First-principles data

Q: What does HSE06 hybrid DFT give for BaMg₂N₂ (P3̄m1) (at 3 gigapascals)?
A: The theoretical smallest direct gap is 2.264 eV.

Task: estimate the DFT (PBEsol) result for BaIrRhSi₂ (I4̄m2).
Answer: elastic tensor component C33 68.46 GPa, elastic tensor component C44 62.37 GPa, isotropically averaged Drude plasma energy 3.380 eV, free-carrier plasma energy in the ab plane 2.847 eV, product of resistivity and electron mean free path, averaged over directions 27.05 10⁻¹⁶ Ω m² and basal-plane ρλ 33.28 10⁻¹⁶ Ω m²